crystal & space group & system & theory & remark & result \\
\hline
Bi2Sb4S2Te7 & P3m1, #156 & V_S^{0} center (3-fold site), 45-atom simulation cell & B3LYP & - & calculated widest gap in the density of states around E_F 0.500 eV; calculated energy gap between occupied and unoccupied states 0.500 eV \\
BeCdGe2As4 & I-4, #82 & In_Cd center, site fraction 1/5 & HSE06 & doubtful: it includes the strain energy of another functional's geometry & substitution energy E_sub 0.53 eV \\
HfSe2 & - & sheet & LDA & - & ionization energy 5.83 eV \\
Ti4WC4N & R-3m & neutral N-on-C antisite (next to 3 Ti and 3 W), 40-atom cell & SG4 & - & D(E) averaged from about 0.4 eV below to about 0.4 eV above E_F 0.285 states/eV per atom \\
Fe4TiSi3 & P4/mmm, #123 & Si_Ti^{0} center, relative to the pure elements, supercell of 32 atoms & PET-OMAD-S (machine-learned potential) & - & ΔE_f 0.78 eV \\
B2NP & P-4m2, #115 & - & PBEsol & - & bulk modulus 237 GPa \\
CaLaPt4 & F-43m, #216 & - & r2SCAN & - & D(E) averaged from about 0.4 eV below to about 0.4 eV above E_F 0.565 states/eV per atom \\
W5S7Se3 & Cm & sheet, 2 layers & r2SCAN+D3(BJ) & doubtful & ionization energy 5.21 eV \\
Mn2N & P-31m, #162 & V_Mn^{0} center, 27-atom simulation cell & HSE12s & - & net spin magnetic moment per cell 58.33 μB; largest atomic spin magnetic moment 3.505 μB \\
Be17Zr2 & R-3m, #166 & V_Zr^{0} center, beryllium-rich, 38 atoms/cell & r2SCAN & - & ΔE_f 2.66 eV \\
Y2Sc3In3N8 & C2/m, #12 & Ge_N center (site 3 of 5), site fraction 1/16 & r2SCAN0 & - & net spin magnetic moment per cell 1 μB; largest atomic spin magnetic moment 0.364 μB \\
FrYS2 & R-3m, #166 & - & PET-MAD-S 1.6+D3(BJ) (machine-learned potential) & - & Voigt–Reuss–Hill shear modulus 25.01 GPa; Young's modulus (Voigt–Reuss–Hill average) 62.63 GPa; Poisson's ratio (Voigt–Reuss–Hill average) 0.252; v_L (polycrystal) 3.788 km s⁻¹; shear sound speed (polycrystalline) 2.181 km s⁻¹; elastic Debye temperature θ_D 232.8 K \\